Simulation summary

GaF$_3$ in the amorphous phase, ligand transfer F* + SiCl4 → Cl* + SiFCl3, which hands Cl to a top Ga atom (originally bonded to 5 F), 1.39 nm² surface cell by r2SCAN+rVV10 (remark: one site of one small amorphous model) -> new chlorine–gallium bond length in the product 2.08 Å